[HSE06 hybrid DFT] YAP (AlYO3): E_form = -3.47 eV per atom [experiment: formation enthalpy -1813.4 kJ/mol (perovskite, 298 K)]